Calculations on SrMg₂Cu in Cmcm with DFT (r2SCAN) yield a ρλ along the worst axis of 23.7 ×10⁻¹⁶ Ω m².